Calculated properties

TiV2C (Cmcm); SevenNet-l3i5 (machine-learned potential) (remark: doubtful: it relaxed to a cell whose proportions differ from the given one's by over 8%); K0 213 GPa
Y6AlSn (P4/mmm); GGA-PBEsol; K0 55 GPa
Zr4NbV3W4 (P2/m); GGA-PBEsol; K0 190 GPa
InGa2Al2P5 (I-4m2); PET-MAD-S 1.6 (machine-learned potential); K0 77 GPa
V4PdSi5 (P4/mmm); PET-MAD-S 1.6 (machine-learned potential) (remark: doubtful: the cell is unstable against strain in DFT); K0 162 GPa
Zr2V2SnGe (Imma); r²SCAN; K0 140 GPa
ZrAgZn2 (Fm-3m); DFT-LDA; K0 132 GPa
MgScCu (P-62m); GGA-PBEsol; K0 73 GPa
Mg2TiSn (P4/mmm); HSE; K0 74 GPa
Y3C2 (R-3m); HSE06+D3(BJ); K0 64 GPa
Ba2PtZn (Amm2); PET-OMAD-S (machine-learned potential); K0 28 GPa
RbKO (R-3m); PET-OMat-S (machine-learned potential) (remark: doubtful: it relaxed to a cell whose proportions differ from the given one's by over 8%); K0 15 GPa
MgAgPdAu (Pmmm); HSE; K0 113 GPa
BaMgO2 (Pnma); GGA-PBEsol; K0 95 GPa
Sc2PdAu3 (P4mm); HSE; K0 127 GPa
ZrHgS2 (R-3m); GGA-PBEsol; K0 25 GPa